First-principles data

## orthorhombic Mg₃TaN₃ (#63), (100) in-plane biaxial strain of +1%
HSE12 results
calculated Eg^dir: 0.233 eV

## tetragonal TaRh₂Ni (#123)
HSE12s results
DOS near EF (about ±0.2 eV): 0.680 states/eV per atom
mean magnitude of the group velocity on the Fermi surface: 3.391 10⁵ m/s

## cubic Y₄Se₃S (#221)
r²SCAN-L results
remark: doubtful: the k-mesh, or the interpolation on it, may be too coarse
DOS near EF (about ±0.2 eV): 0.471 states/eV per atom

## monoclinic Y₃Sb₂Se (#12)
DFT (r2SCAN) results
calculated Eg: 0.0 eV